Calculated properties

| Crystal | Functional | Nearest-neighbor distance from adsorbate Ta to surface Ta [Å] | Shortest Ta-Al distance (adsorbate Ta, surface Al) [Å] | Shortest C-Al distance (adsorbate C, surface Al) [Å] | Shortest N-Al distance (adsorbate N, surface Al) [Å] | C-C bond length of the adsorbed species [Å] | Length of the Ta–N bond in the adsorbed state [Å] |
|---|---|---|---|---|---|---|---|
| Ta(CH3C(CH2)(CH3)N) adsorbed on Al-terminated Al3Ta(110) | rev-vdW-DF2 | 2.62 | 2.73 | 2.03 | 1.97 | 1.54 | 1.90 |